Compound & Symmetry & System & Theory & Remark & Result \\
\hline
MnIr$_{3}$ & P-6m2 & - & DFT-r2SCAN & - & lattice parameter a 2.692 angstrom; unit-cell parameter c 8.513 angstrom \\
Pt$_{4}$NiCu$_{5}$ & C2/m & - & DFT-PBEsol & - & lattice parameter a 13.41 angstrom; cell parameter along the b axis 3.767 angstrom; unit-cell parameter c 5.229 angstrom; ρ 14.96 g/cc; mean nearest-neighbour distance 2.566 angstrom; β (conventional cell) 103.7 deg \\
ordered Mg$_{0.2}$Cd$_{0.8}$S & R3m & - & DFT-HSE06 & - & lattice parameter a 4.132 angstrom; unit-cell parameter c 50.61 angstrom; ρ 4.221 g/cc; mean nearest-neighbour distance 2.517 angstrom; minimum atomic pair distance r$_{min}$ 2.444 angstrom \\
Mg2Ni3As & R-3m & Cu substituting for Ni, 1 in 12 & DFT-r2SCAN & - & lattice parameter a 4.999 angstrom; unit-cell parameter c 11.26 angstrom; average bond length at the dopant site (12 nearest neighbors) 2.659 angstrom; volumetric strain based on volume per atom 0.776 % \\
Sc$_{4}$RhPt$_{2}$Pd & R-3m & - & DFT-r2SCAN & - & lattice parameter a 4.620 angstrom; unit-cell parameter c 22.64 angstrom \\
RuCo$_{2}$Ni$_{3}$Al$_{6}$ & Pmm2 & - & DFT-r2SCAN & - & lattice parameter a 2.932 angstrom; cell parameter along the b axis 5.766 angstrom; unit-cell parameter c 8.474 angstrom; ρ 6.455 g/cc; mean nearest-neighbour distance 2.475 angstrom; average nearest-neighbor distance around Ni (CN = 14) 2.660 angstrom \\
CrGe & P6/mmm & - & DFT-r2SCAN & - & lattice parameter a 4.982 angstrom; unit-cell parameter c 4.145 angstrom; ρ 6.967 g/cc; mean nearest-neighbour distance 2.502 angstrom; minimum atomic pair distance r$_{min}$ 2.491 angstrom \\
Sc$_{2}$Au$_{6}$In & C2/m & - & DFT-r2SCAN & - & lattice parameter a 5.018 angstrom; cell parameter along the b axis 15.22 angstrom; unit-cell parameter c 5.044 angstrom; ρ 13.72 g/cc; mean nearest-neighbour distance 2.864 angstrom; β (conventional cell) 119.4 deg \\
Hf4CN3 & C2/m & - & DFT-r2SCAN & - & lattice parameter a 5.583 angstrom; cell parameter along the b axis 3.223 angstrom; unit-cell parameter c 21.11 angstrom \\
Fe$_{9}$CoPt$_{2}$ & P4/mmm & substitutional Zn impurity at the Fe site (Zn$_\text{Fe}$) (site 1 of 4), 1 in 18 & DFT-PBEsol & - & lattice parameter a 4.023 angstrom; unit-cell parameter c 8.948 angstrom; average bond length at the dopant site (14 nearest neighbors) 2.668 angstrom; volumetric strain based on volume per atom 0.186 % \\
MgCd2S3 & Cm & - & DFT-r2SCAN & - & lattice parameter a 15.13 angstrom; cell parameter along the b axis 4.116 angstrom; unit-cell parameter c 9.763 angstrom \\
Tl2CuAsO4 & P21 & Si substituting for As, 1 in 4 & DFT-HSE06 & - & lattice parameter a 7.005 angstrom; cell parameter along the b axis 5.193 angstrom; unit-cell parameter c 9.239 angstrom; average bond length at the dopant site (4 nearest neighbors) 1.641 angstrom; volumetric strain based on volume per atom 1.883 % \\
spinel ZnGa2O4 & Fd-3m & Se substituting for O, 1 in 16 & DFT-r2SCAN & - & lattice parameter a 8.476 angstrom; average bond length at the dopant site (4 nearest neighbors) 2.348 angstrom; volumetric strain based on volume per atom 5.441 % \\
Nb3Mo & Fm-3m & Mn substituting for Mo, 1 in 8 & DFT-r2SCAN & - & lattice parameter a 6.492 angstrom; average bond length at the dopant site (8 nearest neighbors) 2.769 angstrom; volumetric strain based on volume per atom -0.871 % \\
FeCoNiAl & F-43m & substitutional Mn impurity at the Co site (Mn$_\text{Co}$), 1 in 8 & DFT-PBEsol & - & lattice parameter a 5.656 angstrom; average bond length at the dopant site (8 nearest neighbors) 2.458 angstrom; volumetric strain based on volume per atom 0.247 % \\
Mg$_{3}$In$_{2}$O$_{6}$ & R3m & substitutional Pb impurity at the In site (Pb$_\text{In}$) (5-fold site), 1 in 6 & DFT-r2SCAN & doubtful: the cells may differ in a second way, such as a distortion that only some of them made, so their differences needn't come from the stated change & lattice parameter a 3.434 angstrom; unit-cell parameter c 41.81 angstrom; average bond length at the dopant site (5 nearest neighbors) 2.188 angstrom \\